{"formula": "scandium trialuminide", "sg": "Pm-3m", "case": "vacancy-mediated migration of Ca, on Al's site, paired with a vacancy of Al", "xc": "r2SCAN", "Bader atomic charge of calcium in the transition-state configuration [e]": 1.10, "μ(Ca) at the transition state [μB]": 0, "relaxation volume ΔV_rel at the transition state [Å3]": 20.2, "nearest calcium-aluminum distance at the transition state [angstrom]": 2.96, "nearest calcium-scandium distance at the transition state [angstrom]": 2.98}